At the r2SCAN+rVV10 level, In2Ta2NbSe6 (R32) shows a formation energy of -0.82 eV per atom.
At the DD-RSH-CAM with spin-orbit coupling level, Sn3WO6 (C2/c) shows a theoretical band gap of 3.44 eV.
At the the study of a defect (r2SCAN+rVV10, against HSE06's band edges) level, interstitial H in Ag2HgGeTeSe3 (Cm) shows a defect's formation energy in mid-gap, under the growth that favours it of 1.10 eV.
According to r2SCAN, PtAg3(110) (Pm-3m) has a surface energy of 1.26 J/m².
At the r2SCAN level, Tb5Se4 (R-3m) (remark: 4f moments left out; the magnetic order is undecided) shows a net magnetic moment of 0.04 μB per atom.
At the an optimally tuned hybrid (PBE-based) level, Sr3Si2As4 (C2/c) shows a tuned share of exact exchange at short range of 29.1 % and a spread of the Wannier function that it's tuned on of 3.52 Å².
At the r2SCAN+rVV10 level, Cr3Si-type Mo3Os(110) shows a surface energy of 3.57 J/m².
According to r2SCAN, the (001) surface of Ta2VB4 (Immm) has a work function of 4.26 eV.
According to r2SCAN, Y2NiInGe5(001) (Amm2) (non-spin-polarized) has a surface energy of 1.00 J/m².
According to r2SCAN, Y3ScO6 (Ia-3) has a shear modulus of 69 GPa and a Young's modulus of 181 GPa.
According to r2SCAN, Ta7Nb5 (Cmmm) has a net magnetic moment of 0.00 μB per atom.
According to HSE06, EuB2O4 (Pbcn) (remark: the magnetic order is undecided) has a net magnetic moment of 1.00 μB per atom.
At the HSE06 level, In3AlO6 (R-3) shows a theoretical least direct gap of 3.53 eV, a density of 6.60 g/cm³ and an energy above competing phases of 26 meV/atom.
At the r2SCAN+U+rVV10 level, inverse spinel FeGa2O4 (Imma) shows a shear modulus of 78 GPa and a Young's modulus of 208 GPa.
At the r2SCAN level, TiIrZn (P-3m1) shows a formation energy of -0.71 eV per atom.
According to HSEsol, In4GeS4 (Pa-3) has a net magnetic moment of 0.00 μB per atom.
At the r2SCAN+U level, α-MnMoO4(010) (C2/m) shows a surface energy of 0.36 J/m².
At the r2SCAN level, SrAu4Cd2(103) (I4/mmm) shows a work function of 3.98 eV.
At the r2SCAN level, the (120) surface of orthorhombic LuFeO3 (Pnma) shows a surface energy of 1.49 J/m².
According to r2SCANh, ScNb(PO4)2(SO4) (Cc) has a theoretical band gap of 3.95 eV.
At the r2SCAN level, Mg2CdTeO6(0001) (R3) shows a surface energy of 0.84 J/m².
According to r2SCAN+rVV10, MgCd3(CO3)4 (R-3) has a bulk modulus of 113 GPa.
At the r2SCAN level, ScHfB4 (Pmmm) shows a theoretical band gap of 0.00 eV.
At the r2SCAN level, rhombohedral BaTiO3(11-20) shows an adsorption energy of whole H2 in r2SCAN of -0.13 eV.